Computed values

With DFT-r2SCAN, we obtain for Be2B in P4/nmm a formation enthalpy of 0.22 eV atom⁻¹. Experimentally, Be2B (Fm-3m) has a formation enthalpy of -16.7 kcal/mol (298 K).